Computed values

r2SCAN+SOC run on titanium sulfide (Ti2S) (P6_3/mmc) finished: density of states within about 0.2 eV of the Fermi energy = 0.691 states/eV per atom
revTPSS run on AuIn2 intermetallic (Fm-3m) finished: density of states within about 0.2 eV of the Fermi energy = 0.337 states/eV per atom, mean carrier speed at the Fermi energy = 11.96 10⁵ m/s
HISS+SOC run on 2H-BaNiO3 (P63/mmc), -1% uniaxial strain along [0001] finished: calculated minimum vertical band gap = 4.024 eV, strain energy E_s = 1.246 meV/atom, applied uniaxial stress (σ > 0 for tension) = -3.100 GPa
PET-MAD-S 1.6 (machine-learned potential) run on vanadium tin carbide (V3SnC2) (P6_3/mmc) finished: shear modulus (VRH average) = 107.9 GPa, isotropic Young's modulus in the Voigt–Reuss–Hill (VRH) scheme = 268.3 GPa, elastic stiffness c11 = 344.8 GPa, elastic stiffness c12 = 113.7 GPa, elastic stiffness c13 = 90.37 GPa, elastic stiffness c33 = 298.2 GPa
r2SCAN run on titanium sulfide (Ti2S3) (Immm) finished: density of states within about 0.4 eV of the Fermi energy = 0.592 states/eV per atom, maximum zone-centre phonon frequency ω_max of the modelled cell = 385.7 cm-1
LDA run on ordered Cs0.5Rb0.5Br (R-3m) finished: calculated minimum vertical band gap = 4.189 eV
r2SCAN run on monoclinic NiP2, -1.5% (010) biaxial strain finished: maximum first-shell P–neighbour separation r_max = 2.212 Å, lattice strain Δd/d_0 of the (010) planes = 0.574 %
HISS run on LaCuAl3 intermetallic (I4mm) finished: volume = 19.6 Å³ per atom
PET-MAD-S 1.6 (machine-learned potential) run on sodium tantalum sulfide (Na3TaS4) (P-43m) (remark: without LO-TO splitting) finished: highest Γ-point phonon frequency = 420 cm-1
MACE-MPA-0 (machine-learned potential) run on RhSn2 (I4/mcm), -1% biaxial strain in the (001) plane (remark: without LO-TO splitting) finished: highest Γ-point phonon frequency = 167 cm-1
PBEsol run on calcium tin oxide (Ca2SnO4) (Pbam), +3% biaxial strain in (001), no Poisson relaxation finished: strain energy E_s = 20.06 meV/atom, direction-averaged in-plane stress σ_ip (positive for tension) = 7.714 GPa
rigid-ion Morse (force field) run on strontium titanium tin oxide (Sr2TiSnO6) (C2/m) (remark: doubtful) finished: volume = 12.7 Å³ per atom